{"formula": "LaOBiS2", "case": "sheet, -1.6% biaxial strain in its plane", "xc": "revPBE+D3(BJ)", "VBM depth below vacuum [eV]": 5.06}
{"formula": "rhombohedral NiCo3Si8", "sg": "R-3m, no. 166", "case": "uniaxial [1-100] strain of -1%", "xc": "DFT (LDA)", "mean atomic volume [Å3/atom]": 12.2}